Task: estimate the r2SCAN+D3(BJ)-ATM result for SrCa3Ge2 (110) (Pmc2_1) (8.5 Å film).
Answer: ionization potential 2.48 eV

Task: estimate the HSEsol+SOC result for the (010) surface of Ga4AlP3Sb2 (Cm) (8.1 Å film).
Answer: ionization potential 5.45 eV

Task: estimate the DFT (r2SCAN) result for the (001) surface of HfO2 (Pbcn) (10.4 Å film).
Answer: ionization potential 6.86 eV

Task: estimate the hybrid DFT (HSE06) result for the (110) surface of BaCa3Ge2 (Pmc21) (4.3 Å film).
Answer: ionization potential 2.16 eV

Q: What does DFT (LDA) give for NaAg2AsO4 (100) (I-42m) (4.9 Å film)?
A: The ionization potential is 5.06 eV.

Q: What does DFT (LDA) give for α-Ga2O3 (0001) (6.7 Å film)?
A: The ionization potential is 7.74 eV.

Q: What does vdW-DF-cx give for a freestanding sheet of V2CdBr6?
A: The ionization potential is 4.57 eV.

Q: What does DFT (PBEsol) give for the (10-10) surface of InGeBr3 (R-3) (8.4 Å film)?
A: The ionization potential is 5.53 eV.